Calculated properties

## am-InGaZnO4, O atom (bonded to 1 In, 2 Ga and 1 Zn; 3.08 Å from the defect) at an O vacancy (charge 0; the missing O was bonded to 1 In, 1 Ga and 2 Zn; nearest metals In at 1.7 Å, Ga at 1.7 Å, Zn at 2.4 Å, Zn at 2.8 Å and In at 3.6 Å)
HSE06 on r2SCAN geometries results
remark: such values missed their lab check; a learned potential made the glass; the sign means little, as η is near 1
¹⁷O QCC (C_Q): -2.81 MHz